Simulation summary

optPBE-vdW run on Sc2B (space group P-3m1) finished: lowest optical-branch frequency at the BZ center (negative for an imaginary mode) = 184.8 cm⁻¹
SevenNet-0 (machine-learned potential) run on NbCrN (space group P4/nmm), strained +4.5% in shear between [100] and [001] finished: lowest optical-branch frequency at the BZ center (negative for an imaginary mode) = 81.94 cm⁻¹
r2SCAN+D3(BJ) run on VS2 (space group R3m), uniaxially strained by -3.6% along [1-100], zero transverse strain finished: lowest optical-branch frequency at the BZ center (negative for an imaginary mode) = 223.2 cm⁻¹
DFT-PBEsol run on NiSn (space group P63/mmc) finished: lowest optical-branch frequency at the BZ center (negative for an imaginary mode) = 138.4 cm⁻¹